At the DFT-r2SCAN level, C in place of Si at the coincidence-lattice heterointerface of C54 TiSi2(001) and Ta-terminated WC-type TaN(0001) (one solute per 1.38 nm² of interface, 7:19 surface-cell match, rotation angle 4.2°, TaN under -1.2% and -1.8% in-plane strain, a shortest, c longest) (remark: not checked against measurements; an idealized interface, with no sites tried inside the TaN; the host has moments that may be an artifact; a lower, rearranged form on a fracture surface isn't counted; may depend strongly on the coverage; the conductor would break within itself first) shows a free-surface segregation energy from its most stable form, off the lattice sites beside an empty Si site, in bulk TiSi2 (negative if bound) (solute on the TaN fracture surface) of -2.79 eV.